DFT results

Ni5AgIn9 (P31m), +2% biaxial strain in the (0001) plane, other dimensions held by r2SCAN meta-GGA => density of states within about 0.4 eV of the Fermi level 0.314 states/eV per atom, mean in-plane stress, positive in tension 4.125 GPa
rock salt NaCl, biaxially strained by +2.25% in the (110) plane, cell otherwise fixed by DFT (PBEsol) => mean distance to the nearest neighbour 2.837 Å, shortest distance from Na to its first shell of neighbours 2.837 Å, longest distance from Na to its first shell of neighbours 2.868 Å